Calculated properties

At the PBEsol on HSE06 geometries level, a Ni atom occupying an Al lattice site (Ni_Al) in wurtzite aluminium nitride (P63mc) (charge 0, spin 3/2, about C3v symmetry, nucleus: Al with 4 N at 1.89 to 1.90 Å, 3.07 Å from the atom with the most spin, mean of 3 alike) shows a quadrupole coupling constant C_Q(²⁷Al) of 1.82 MHz and a Voronoi spin population of the atom of 0.009 electrons. At the PBEsol on HSE06 geometries level, an Al atom occupying an Y lattice site adjacent to an Al atom occupying an Y lattice site (Al_Y–Al_Y) in cubic yttrium sesquioxide (Ia-3) (charge -1, spin 1/2, on the Y site with 6 O at a mean 2.28 Å and the Y site with 6 O at a mean 2.28 Å, about C1 symmetry, nucleus: Al with 4 O at 1.82 to 1.86 Å, part of the defect, 3.26 Å from the atom with the most spin) shows a quadrupole coupling constant C_Q(²⁷Al) of 13.6 MHz and a Voronoi spin population of the atom of 0.009 electrons. At the HSE06 level, a N atom occupying an O lattice site adjacent to H in an interstitial position (N_O–H_i) in θ-aluminum(III) oxide (charge +1, spin 1/2, on the O site with 3 Al at a mean 1.79 Å, about C1 symmetry, nucleus: Al with 3 O at 1.75 to 1.79 Å and 1 N at 1.83 Å, 1.83 Å from the atom with the most spin) (remark: this charge is never the stable one) shows a quadrupole coupling constant C_Q(²⁷Al) of 5.77 MHz, an EFG asymmetry parameter η of 0.18, a Voronoi spin population of the atom of 0.004 electrons, a s-orbital spin population in the atom's PAW sphere of -0.004 electrons, a local p-channel spin population (PAW-sphere projection) of -0.004 electrons and a N_d↑ − N_d↓ in the atom's PAW sphere of 0.004 electrons. At the PBEsol on HSE06 geometries level, an Al atom occupying a Si lattice site adjacent to a N atom occupying an O lattice site (Al_Si–N_O) in zircon-type hafnium(IV) silicate (charge +1, spin 1/2, about C1 symmetry, nucleus: Al with 3 O at 1.69 to 1.71 Å and 1 N at 1.94 Å, part of the defect, 1.94 Å from the atom with the most spin) (remark: this charge is never the stable one) shows a quadrupole coupling constant C_Q(²⁷Al) of 12.7 MHz and a Voronoi spin population of the atom of 0.002 electrons. At the r2SCAN on HSE06 geometries level, Al on Ge's site next to a vacancy of O in alpha-quartz GeO2 (P3121) (charge 0, spin 1/2, about C1 symmetry, nucleus: Al with 4 O at 1.69 to 1.97 Å, part of the defect, 4.35 Å from the atom with the most spin) shows a quadrupole coupling constant C_Q(²⁷Al) of 16.6 MHz and a Voronoi spin population of the atom of 0.001 electrons. At the HSE06 level, an Al atom occupying a Si lattice site adjacent to a B atom occupying a Si lattice site (Al_Si–B_Si) in 4H-carborundum (P63mc) (4H polytype, charge -1, spin 1/2, on the hexagonal site of Si and the quasi-cubic site of Si, about Cs symmetry, nucleus: Al with 4 C at 1.97 to 2.02 Å, part of the defect, 3.13 Å from the atom with the most spin) shows a quadrupole coupling constant C_Q(²⁷Al) of -3.24 MHz, an EFG asymmetry parameter η of 0.39, a Voronoi spin population of the atom of 0.006 electrons, a local p-channel spin population (PAW-sphere projection) of 0.004 electrons and a N_d↑ − N_d↓ in the atom's PAW sphere of 0.001 electrons.